{"formula": "bare Au(111) surface", "case": "ordered monolayer of the thiol C18H38S (R-SH → RS* + ½ H2, R = octadecyl)", "xc": "optB88-vdW on rev-vdW-DF2 geometries", "remark": "not checked against measurements; without the metal adatoms that real thiolates bind; without the herringbone reconstruction; a small difference, which magnifies errors", "reaction energy per additional molecule as coverage goes from 3.92 to 4.58 nm⁻² (negative if favourable) [eV]": -2.8, "reaction energy per additional molecule as coverage goes from 4.58 to 5.49 nm⁻² (negative if favourable) [eV]": -1.8}
{"formula": "*CH3C(O)CHCHCHCHCH → *CH2C(O)CHCHCHCHCH + *H over Mo(110)", "xc": "harmonic transition-state theory on rev-vdW-DF2", "remark": "this method missed its lab check on barriers", "log10 k_f(200 °C) in s⁻¹": 5.7, "log10 k_f(300 °C) in s⁻¹": 6.9, "log10 k_f(400 °C) in s⁻¹": 7.8, "log10 of the backward rate constant in site⁻¹ s⁻¹ at 300 °C and unit coverages": 1.4}
{"formula": "*CH3CHC(O)CHCCC → *CH2CHC(O)CHCCC + *H over Ir(211)", "xc": "harmonic transition-state theory on rev-vdW-DF2", "remark": "this method missed its lab check on barriers", "log10 k_f(200 °C) in s⁻¹": 8.1, "log10 k_f(300 °C) in s⁻¹": 8.9, "log10 k_f(400 °C) in s⁻¹": 9.4, "log10 of the backward rate constant in site⁻¹ s⁻¹ at 300 °C and unit coverages": 4.0}
{"formula": "orthorhombic nickel silicide (Ni2Si)", "sg": "Pnma", "case": "(011) surface plane, outer planes as cut: Si2/Ni2/Ni2/Ni2 at depths of 0.0/0.2/1.0/1.4 Å, axes: 5.0 × 3.7 × 7.0 Å", "xc": "RPBE//rev-vdW-DF2", "remark": "not checked against measurements", "WF [eV]": 4.67, "observed": "Ni2Si (Pnma): work function = 4.94 eV"}
{"formula": "amorphous indium gallium oxide with an atomic In:Ga ratio of 1:2", "case": "O atom (neighbours Ga at 1.98 Å (which has 5 O), In at 2.13 Å (5 O), Ga at 2.14 Å (6 O), In at 2.22 Å (6 O)), no defects, quench #2", "xc": "DFT-r2SCAN", "remark": "not checked against measurements; a learned potential made the glass", "ΔE_B(O 1s, initial state) with respect to the pristine-film O average [eV]": 0.20}
{"formula": "O vacancy in amorphous In–Ga–O with a cation ratio In:Ga of 1:5", "case": "structure 6, 180 atoms per cell, E_F = E_C, μ = ½E(O2)", "xc": "DFT-r2SCAN", "remark": "a learned potential made the glass; not checked against measurements", "formation energy of the most favorable site in the 0 charge state [eV]": 2.50}
{"formula": "gas-phase dissociative electron attachment e⁻ + ZrCp(NH2) → Zr(NH2) + Cp⁻", "xc": "CCSD(T)//ωB97X-D3(BJ)", "remark": "not checked against measurements; a ground state's spin is unsure", "thermodynamic threshold (T = 0 K) [eV]": 2.69}
{"formula": "electron ionization of gaseous CF3OCHF2 with neutral loss of CHF2O to leave CF3⁺ and 2 free electrons", "case": "parent molecule: difluoromethyl trifluoromethyl ether", "xc": "PBE0-D3(BJ)//ωB97X-D3(BJ)", "thermodynamic threshold (T = 0 K) [eV]": 13.30}
{"formula": "β-Ga2O3", "sg": "C2/m", "case": "Pt on Ga's site, on the Ga site with 6 O neighbours at a mean 2.00 Å, net spin 1 μB at charge 0 and 0 μB at charge -1", "xc": "HISS", "remark": "the host also self-traps holes; such values missed their lab check", "vertical PL energy, valence band hole captured by the defect at q = -1 [eV]": 3.13}
{"formula": "gas-phase reaction AlHI2 → AlI + HI", "xc": "PBE0-D3(BJ)", "remark": "the same calculation in ωB97M-V missed its lab check", "molar reaction enthalpy at 298 K [kJ mol⁻¹]": 203.8, "entropy of reaction at 298 K and 1 bar [J/(mol K)]": 128}
{"formula": "the first transition state in the aqueous cleavage of the Zn-O bond of Zn(OH)(H2O)2-OZn(OH)(H2O)2 (a cluster model of an oxide of In, Ga, Zn or Sn, such as IGZO or ITO) by acetic acid", "case": "3 further explicit waters, etchant at 1 mol/L, a path on which the metal first binds the new group; at this point: Zn-O forms", "xc": "ωB97M-V/SMD//B3LYP-D4", "WBI of the Zn–O bond to the leaving group": 0.22, "IAO atomic charge at the Zn centre [e]": 1.55, "IAO charge on the leaving O [e]": -1.18}
{"formula": "isolated Mn adatom on clean β-Mo2N(001)", "xc": "transition-state theory on rev-vdW-DF2", "remark": "the same calculation in r2SCAN+rVV10 missed its lab check on barriers", "per-path rate constant for hopping in the lowest-barrier direction at 25 °C [s⁻¹]": 510, "per-path rate constant for hopping in the lowest-barrier direction at 100 °C [s⁻¹]": 47000, "per-path rate constant for hopping in the lowest-barrier direction at 250 °C [s⁻¹]": 8.3e+06, "per-path rate constant for hopping in the lowest-barrier direction at 400 °C [s⁻¹]": 1.5e+08}
{"formula": "the reaction RuO(acac)* → Ru(acac)* + O* on Ru(10-15)", "case": "acac: acetylacetonate", "xc": "rev-vdW-DF2", "remark": "this method puts whole depositions too far uphill", "reaction energy with each species adsorbed separately [eV]": -0.33}
{"formula": "NiCl2(10-14) facet", "case": "reaction Ni* + 2 Cl* + 2 Hacac(g) → Ni vacancy + Ni(acac)2(g) + 2 HCl(g) at a top Ni atom (originally bonded to 5 Cl), cell area 1.44 nm²", "xc": "RPBE//r2SCAN+rVV10", "remark": "r2SCAN+rVV10 missed its lab check on which materials etch; another spin state is close in energy; its electronic state is in doubt", "net reaction energy per atom removed [eV]": 1.08}
{"formula": "Y,Ga-codoped m-Hf0.5Zr0.5O2 (P21/c), 3.12% Y and 3.12% Ga per cation site, compensating V_O on 1.56% of O sites", "case": "zero stress, one Hf15Zr15YGaO63 special quasirandom structure (SQS)", "xc": "DFT-HSE06", "mean static dielectric constant at fixed strain": 18.1, "lowest principal low-frequency permittivity at constant strain, electronic plus ionic": 15.9, "intermediate principal static dielectric constant (strain-clamped)": 18.6, "maximum principal value of the clamped static dielectric tensor (constant strain)": 19.8}
{"formula": "amorphous indium zinc oxide with an atomic In:Zn ratio of 1:2", "case": "O atom (bonded to 1 In and 3 Zn; 1.85 Å from the defect) at interstitial H (charge -1; as a hydroxyl; nearest metals Zn at 2.3 Å, Zn at 2.6 Å, Zn at 2.6 Å, Zn at 2.6 Å and Zn at 2.7 Å)", "xc": "LAK on r2SCAN geometries", "remark": "such values missed their lab check; a learned potential made the glass; it may ionize in a larger cell; metals trap two of the electrons, and in HSE06 such forms are almost never as stable as charge +1", "¹⁷O quadrupolar coupling constant C_Q [MHz]": -1.34}